Simulation summary

compound, symmetry, case, theory, remark, result
beta-polonium(10-10), -, thickness t = 5.5 Å, PBEsol, -, nearest-neighbor distance averaged over all atoms 2.863 Å; geometric slab thickness excluding atomic radii 3.721 Å; separation of the closest pair of atoms 2.863 Å
MgPb2S2Se, P3m1, "substitutional Cl impurity at the Se site, 1 out of 4", r²SCAN+rVV10, -, computed max. energy gap near EF 0.418 eV; computed E_LUMO − E_HOMO 0.000 eV
Ga4Al4TeSe7, P3m1, "neutral Se vacancy (site 7 of 7), 48-atom supercell", r²SCAN+D3(BJ), -, mean outward NN displacement Δr around the defect -0.302 Å; largest displacement magnitude among host-lattice atoms 0.304 Å
Nb4WSe10, Cm, "neutral Se vacancy (site 3 of 10), 45-atom supercell, referenced to the pure elements", r2SCAN, doubtful: it includes the strain energy of another functional's geometry, formation enthalpy 3.6 eV